Simulation summary

LiLa2CrO6 (lithium lanthanum chromium oxide) (#2)
functional: r²SCAN+U
mean atomic volume: 13.9 Å3/atom

Pb2CoTeO6 (#148)
functional: r²SCAN+U
average spin moment ms per Co site including the moments it induces: 3 μ_B